{"formula": "LaB₂C₂", "sg": "P4/mbm", "xc": "r2SCAN", "density [g/cm³]": 5.27, "energy above competing phases [meV/atom]": -103, "cohesive energy [eV/atom]": 6.83, "states at Fermi level [per eV per atom]": 0.18}
{"formula": "calcia (CaO)", "sg": "I-43m", "measured": "CaO (cubic, Fm-3m): density 3.34 g/cm³ (298 K)", "xc": "r2SCAN", "density [g/cm³]": 2.08, "energy above competing phases [meV/atom]": 338}
{"formula": "CsAgCl₂", "sg": "Cmcm", "xc": "r2SCAN", "density [g/cm³]": 4.30, "energy above competing phases [meV/atom]": -4, "cohesive energy [eV/atom]": 3.01}
{"formula": "TlCuTe", "sg": "Pnma", "xc": "r2SCAN", "density [g/cm³]": 7.93, "energy above competing phases [meV/atom]": 24, "cohesive energy [eV/atom]": 2.95}
{"formula": "ZrNb₂N₄", "sg": "P4/mmm", "xc": "r2SCAN", "density [g/cm³]": 6.51, "states at Fermi level [per eV per atom]": 0.345}
{"formula": "Rb₂CuTi₂F₁₂", "sg": "P2₁", "xc": "r2SCAN+U", "density [g/cm³]": 3.69, "energy above competing phases [meV/atom]": 29}
{"formula": "Zr₂BeP₂", "sg": "P6₃/mmc", "xc": "r2SCAN", "density [g/cm³]": 5.40, "cohesive energy [eV/atom]": 5.54, "states at Fermi level [per eV per atom]": 0.238}
{"formula": "VMn₂Sb₃", "sg": "P6₃/mmc", "xc": "r2SCAN", "density [g/cm³]": 6.80, "cohesive energy [eV/atom]": 3.36, "states at Fermi level [per eV per atom]": 0.45}
{"formula": "BeHBr", "sg": "P2₁/c", "xc": "r2SCAN+rVV10", "density [g/cm³]": 2.84, "cohesive energy [eV/atom]": 3.18}
{"formula": "Li₃CuCl₄", "sg": "P-43m", "xc": "r2SCAN", "density [g/cm³]": 2.34, "energy above competing phases [meV/atom]": 18, "cohesive energy [eV/atom]": 3.41}
{"formula": "SrCo2H6", "sg": "P63/mcm", "xc": "r2SCAN", "density [g/cm³]": 4.29, "energy above competing phases [meV/atom]": 9, "cohesive energy [eV/atom]": 3.08, "states at Fermi level [per eV per atom]": 0.09}
{"formula": "LuTiF₆", "sg": "Fm-3m", "xc": "r2SCAN", "density [g/cm³]": 4.05, "energy above competing phases [meV/atom]": 48, "cohesive energy [eV/atom]": 5.76}
{"formula": "Li₄CaPb₂", "sg": "R-3m", "case": "spin-paired calculation", "xc": "r2SCAN", "density [g/cm³]": 5.38, "cohesive energy [eV/atom]": 2.43, "states at Fermi level [per eV per atom]": 0.21}
{"formula": "Li₆MgZrO₆", "sg": "R3", "xc": "r2SCAN", "density [g/cm³]": 3.15, "energy above competing phases [meV/atom]": 52, "cohesive energy [eV/atom]": 4.92}
{"formula": "Rb₂Mo₇O₂₂", "sg": "P1", "xc": "r2SCAN", "density [g/cm³]": 3.69, "energy above competing phases [meV/atom]": 37, "cohesive energy [eV/atom]": 5.44}
{"formula": "LiAlSiS4", "sg": "I-4", "xc": "r2SCAN+rVV10", "density [g/cm³]": 2.16, "energy above competing phases [meV/atom]": 2, "cohesive energy [eV/atom]": 4.37}
{"formula": "PdCuAuZn", "sg": "P4/nmm", "xc": "r2SCAN", "density [g/cm³]": 12.56, "energy above competing phases [meV/atom]": 31, "cohesive energy [eV/atom]": 3.50, "states at Fermi level [per eV per atom]": 0.26}
{"formula": "silver chromium thiophosphate (AgCrP₂S₆)", "sg": "P2/c", "xc": "r2SCAN+rVV10", "density [g/cm³]": 3.39, "energy above competing phases [meV/atom]": -30, "cohesive energy [eV/atom]": 3.75}
{"formula": "NaSn₃SbTe₅", "sg": "R3m", "xc": "r2SCAN+rVV10", "density [g/cm³]": 5.95, "energy above competing phases [meV/atom]": 2, "cohesive energy [eV/atom]": 3.07}
{"formula": "Nb6AlSn", "sg": "Pm-3", "xc": "r2SCAN", "density [g/cm³]": 8.10, "energy above competing phases [meV/atom]": 23, "cohesive energy [eV/atom]": 5.90, "states at Fermi level [per eV per atom]": 1.30}
{"formula": "FrCo₂F₇", "sg": "P4/mmm", "xc": "r2SCAN+U", "density [g/cm³]": 5.06, "energy above competing phases [meV/atom]": 19}
{"formula": "cubic Rb₂KInF₆", "xc": "r2SCAN", "density [g/cm³]": 3.84, "energy above competing phases [meV/atom]": 15, "cohesive energy [eV/atom]": 3.98}
{"formula": "molybdenum dioxydichloride (MoO₂Cl₂)", "sg": "P4/mbm", "measured": "MoO2Cl2 (phase not stated): density 3.31 g/cm³ (290 K)", "xc": "PBE", "density [g/cm³]": 2.48, "cohesive energy [eV/atom]": 4.58}
{"formula": "Sc2ZrCl4", "sg": "C2/m", "xc": "r2SCAN", "density [g/cm³]": 3.09, "energy above competing phases [meV/atom]": 6, "cohesive energy [eV/atom]": 4.60}